We ran sX-LDA on Al4As4InSb (space group Imm2, #44) (+1.5% biaxial strain in the (001) plane, other dimensions held) and found that its calculated VBM–CBM gap is 1.13 eV. When C2GaMo2Ti (space group P63/mmc, #194) is calculated with r²SCAN+SOC, the formation enthalpy is -0.53 eV atom⁻¹. When BaCo2Ge2 (space group I4/mmm) is calculated with HSEsol (remark: without LO-TO splitting), the ω_max(Γ) is 325 1/cm. When Al2GaIn2P5 (space group R3m, #160) is calculated with DFT-PBEsol, the transverse acoustic velocity vT in polycrystalline form is 3.256 km/s and the Debye temperature ΘD from the average sound velocity is 383.7 K.